Calculated properties

crystal & case & method & remark & shortest bond length Ir-Ir [Å] & longest bond length Ir-Ir [Å] & bond length Ir-O (to the adsorbate) [Å] \\
\hline
Ir(111)-(2×2) with 0.25 ML of O in fcc sites & surface Ir atom (bonded to 9 Ir, and to O of the adsorbate; 1.2 Å below the adsorbate-free surface's top heavy atom) beside reacted H2O2 (split into 2 × OH (on Ir)), coverage 0.98 per nm² & r2SCAN+rVV10 & other products may be lower & 2.66 & 2.81 & 2.01 \\